First-principles data

With r²SCAN+D3(BJ), we obtain for a (10-11)-oriented surface of Ca2SF2 (P-3m1) (9.0 Å slab) a VBM depth below vacuum of 2.32 eV.
Calculations on a neutral C vacancy (V_C) in Ti5Al2CN2 (R-3m) (40-atom supercell, referenced to the pure elements) with optPBE-vdW (remark: doubtful: it includes the strain energy of another functional's geometry) yield an E_f of 2.96 eV.
With r²SCAN+D3(BJ)-ATM, we obtain for a sheet of OsOF3 (Cmcm) (1 layer) (remark: doubtful: the average over energy may be far from the value at the Fermi level itself, and can even change the other way) a density of states N(E) averaged over approximately EF ± 0.2 eV of 0.163 states/eV per atom.
Calculations on a (11-20)-oriented surface of Hf6SnC (R-3) (4.2 Å slab) with PBEsol yield a γ_surf of 2.04 J/m^2.
Calculations on Rb2ThPbS4 (P2/m) with MACE-MPA-0 (machine-learned potential) yield a formation energy of -1.41 eV atom⁻¹.
With optB88-vdW, we obtain for a neutral Li-on-Zr antisite (Li_Zr) (site 2 of 2) in LiZr3 (I4/mmm) (simulation box of 32 atoms) a density of states N(E) averaged over approximately EF ± 0.4 eV of 1.058 states/eV per atom.
Calculations on a (100)-oriented surface of Ta3WMo (C2/m) (13.1 Å slab) with HSE06 (remark: doubtful: it includes the strain energy of another functional's geometry) yield a γ_surf of 3.36 J/m^2.
With PET-OMat-S (machine-learned potential), we obtain for Co2Ni5Ir (I4/mmm) a bulk modulus of 193 GPa.
Calculations on Cs-site Ba (Ba_Cs) in CsCeCdSe3 (Cmcm) (1 of 6 replaced) with PBEsol+SOC (remark: doubtful: the moment doesn't fit the electron count, so bands are partly filled on this k-mesh) yield a total spin magnetic moment of the cell of 6.439 μB, a maximum local spin moment of 0.984 μB and a magnitude of the largest atomic orbital magnetic moment of 0.783 μB.
Calculations on a (101)-oriented surface of Ti4Ru5Ge (P4/mmm) (9.0 Å slab) with r2SCAN yield a vacuum work function of 3.62 eV.
In experiments on Al2O3 (phase not stated), the electron affinity is 1.92 eV. With HSE06, we obtain for a (100)-oriented surface of alumina (Al2O3) (Cmc2_1) (14.6 Å slab) an EA of 6.22 eV.
Calculations on Ta substituting for Zr (next to 8 In and 4 Zr) in Zr4AuIn3 (P4/mmm) (1 in 16) with HSE06 yield a density of states N(E) averaged over approximately EF ± 0.4 eV of 0.512 states/eV per atom.
Calculations on Ca2MgV2O8 (R-3m) with MN12-SX yield a calculated band gap of 5.33 eV.
With HSE06, we obtain for a neutral Pt-on-Al antisite (Pt_Al) (site 1 of 3) in Sr2Pt3PdAl4 (P-4m2) (simulation box of 30 atoms) a density of states N(E) averaged over approximately EF ± 0.4 eV of 0.367 states/eV per atom.
Calculations on a neutral P-on-Bi antisite in Ga2PBi (I-42d) (32-atom cell, from the pure elements) with PET-MAD-S 1.6+D3(BJ) (machine-learned potential) yield an E_f of -0.61 eV.
With HSE06, we obtain for Ga-site Cd (Cd_Ga) in RuPdGaAl (Pmmm) (1 of 8 replaced) a substitution energy of 1.18 eV.
Calculations on a (0001)-oriented surface of Pt2AuAg3 (P-3m1) (14.1 Å slab) with PBEsol (remark: doubtful) yield a vacuum work function of 5.06 eV.
Calculations on a (001)-oriented surface of Y2RhAl4Ge2 (I4/mmm) (9.8 Å slab) with r²SCAN+rVV10 (remark: doubtful) yield a vacuum work function of 2.63 eV.
Calculations on a (100) thin film of ferric oxide (Fe2O3) (≈10 Å thick, Fe → Co substitution at the outermost Fe sites) with PBEsol yield a density of states N(E) averaged over approximately EF ± 0.2 eV of 0.837 states/eV per atom, a spin polarisation near the Fermi level of -90.59 % and a maximum local spin moment of 1.290 μB.
With SOGGA, we obtain for Ba2Cu3NiP8 (P-4m2) a formation energy of -0.56 eV atom⁻¹.
Calculations on TiMo4 (R-3m) with optB86b-vdW yield a density of states N(E) averaged over approximately EF ± 0.2 eV of 0.558 states/eV per atom.
With rMS-RPBEl, we obtain for a neutral Fe vacancy in FeRh2Al3 (P4/mmm) (24-atom cell) a density of states N(E) averaged over approximately EF ± 0.4 eV of 0.302 states/eV per atom.
Calculations on a neutral Co vacancy (site 2 of 5) in Co7Ge (Pmm2) (32-atom cell) with r²SCAN+rVV10 yield a density of states N(E) averaged over approximately EF ± 0.4 eV of 0.819 states/eV per atom, a spin polarisation near the Fermi level of -63.24 %, a total spin magnetic moment of the cell of 46.52 μB and a maximum local spin moment of 1.981 μB.
Calculations on a (100)-oriented surface of PbFCl-type BaFI (6.9 Å slab) with AM05 yield a γ_surf of 0.37 J/m^2.
With GFN1-xTB (tight binding), we obtain for the neutral C self-interstitial (C_i) in Ge6C (R3m) (simulation box of 42 atoms) (remark: doubtful: this method may have relaxed the cell to another structure than the given one) a density of states N(E) averaged over approximately EF ± 0.4 eV of 0.194 states/eV per atom.
With HSE06+D3(BJ), we obtain for Pd3Te3Se (Cm) a density of states N(E) averaged over approximately EF ± 0.4 eV of 0.340 states/eV per atom.
Calculations on a neutral Si vacancy (V_Si) (site 1 of 5) in Ge10Si5C (P1) (simulation box of 32 atoms) with HSE06 (remark: doubtful: the average over energy may be far from the value at the Fermi level itself, and can even change the other way) yield a density of states N(E) averaged over approximately EF ± 0.4 eV of 0.065 states/eV per atom.
Calculations on HfZrS3Se (C2/m) with LDA yield a hole effective mass (harmonic mean over directions) of 0.280 m_0.
With HLE17, we obtain for a (110) thin film of V5Cr3 (thickness ≈ 8 Å) a vacuum work function of 4.87 eV.
Calculations on GaAl2N2P (P3m1) with HISS yield a density of states N(E) averaged over approximately EF ± 0.2 eV of 0.023 states/eV per atom.
With HSE06, we obtain for K2PbSn2Se4 (C2/m) an average distance d_avg from Sn to the 3 nearest atoms of 2.730 Å.
With PBEsol, we obtain for a neutral Ge vacancy (V_Ge) (9-fold site) in BaRh6Ge4 (P-6m2) (simulation box of 33 atoms) a density of states N(E) averaged over approximately EF ± 0.4 eV of 0.661 states/eV per atom.